C3H7NO2 (P212121) | r2SCAN+rVV10 | energy above hull: 116 meV/atom | cohesive energy: 4.34 eV/atom | density: 1.42 g/cm³